First-principles data

CaY2Al9 (R-3m)
functional: r²SCAN
electrons per atom (filled shells, Y 4d): 2.3
band centre from the Fermi level (filled shells, Y 4d): -2.08 eV
electrons per atom (filled shells, Al 3p): 2.3
band centre from the Fermi level (filled shells, Al 3p): -3.66 eV